{"compound": "a 2-atom Au cluster on bare TiN(100)", "system": "unreacted with the surface", "method": "PBEsol", "remark": "the same calculation in r2SCAN+rVV10 missed its lab check", "energy of the heaped or upright form less the flat-lying form [eV]": 0.42}
{"compound": "adsorbed ruthenium cluster of 3 atoms on single-layer MoS2", "system": "unreacted with the surface", "method": "r2SCAN+rVV10", "remark": "this method missed its lab check", "energy of the heaped or upright form less the flat-lying form [eV]": 0.41}
{"compound": "Mo cluster of 2 atoms on the hydroxylated α-Al2O3(0001) surface, with 15.3 bridging OH per nm²", "system": "unreacted with the surface", "method": "PBEsol", "remark": "the same calculation in r2SCAN+rVV10 missed its lab check; the flat form isn't level", "energy of the heaped or upright form less the flat-lying form [eV]": -0.25}